formula; case; method; remark; result
polar orthorhombic HfO2 (space group 29) with cation-site Ba at 3.12% and compensating O vacancies on 1.56% of the O sublattice; (111) thin film, in-plane biaxial strain +1%, one Hf31BaO63 quasirandom supercell, homogeneous ferroelectric switching along the Pbcm path in which O²⁻ penetrates the cation planes; HSE06 on r²SCAN+rVV10 geometries; not checked against measurements; switching barrier 189.2 meV per formula unit
polar orthorhombic Hf0.5Zr0.5O2 doped with 3.12% Ca (cation-site basis) with both compensating (1.56%) and uncompensated (1.56%) vacancies on the O sites; cell relaxed to zero stress, single Zr16Hf15CaO62 SQS, all units switched together via the tetragonal structure; r²SCAN+rVV10; not checked against measurements; "switching barrier 51.0 meV per formula unit; energy of the reversed state relative to the start, with the dopants left in place 22.5 meV per formula unit; spontaneous polarization (half the charge switched along c) 48.7 μC/cm²"